Within r2SCAN, a hydrogen interstitial adjacent to gallium-site boron (H(i)–B(Ga)) in ZB gallium arsenide (charge -1, atom: As with 1 B at 2.13 Å and 3 Ga at 2.45 to 2.48 Å, 2.1 Å from the defect) is found to have a Bader charge of As (ground state) of -0.55 e and a change in the Bader charge of As (from the perfect crystal) of 0.12 e.
Within r2SCAN (VASP), As substituting for C at an intrinsic stacking fault (ISF) on (111) in silicon carbide (SiC) (space group F-43m, no. 216) (charge state +1) is found to have a Bader charge of As (on the site nearest the fault plane) of -1.9 e, a shortest As-Si distance (on the site nearest the fault plane) of 2.196 Å, a displacement of As off its site (on the site nearest the fault plane) of 0.02 Å, a Bader charge of As (far from the fault) of -1.9 e, a shortest As-Si distance (far from the fault) of 2.192 Å and a displacement of As off its site (far from the fault) of 0.01 Å.
As substituting for Ge at an intrinsic stacking fault (ISF) on (111) in germanium (Ge) (space group Fd-3m, no. 227) (charge state +1) was studied in r2SCAN, where its Bader charge of As (on the site nearest the fault plane) equals -0.45 e, its distance from As to its nearest atom (on the site nearest the fault plane) equals 2.504 Å, its Bader charge of As (far from the fault) equals -0.45 e and its distance from As to its nearest atom (far from the fault) equals 2.505 Å.
Oxygen-site carbon adjacent to silicon-site arsenic (C(O)–As(Si)) in α-quartz silica (charge -1, atom: As with 1 C at 1.79 Å and 2 O at 1.85 to 1.89 Å, part of the defect) was studied in r2SCAN, where its Bader charge of As (ground state) equals 1.33 e.